DFT results

[hybrid DFT (HSE06)] Cs3 Cu2 I1 (space group P4/mmm): computed band gap Eg = 0.0 eV
[WC] NbMnNi2 (space group I4/mmm): magnetic moment = 0.6 μ_B/atom
[SevenNet-0 (machine-learned potential)] Cu1 Ga1 Hg2 S4 (space group I-42m): formation energy per atom = -0.3 eV/atom
[DFT-PBEsol] Ir2 S1 Se1 Sn2 (space group Pc), superlattice period 2 + 2: volume = 19 Å3/atom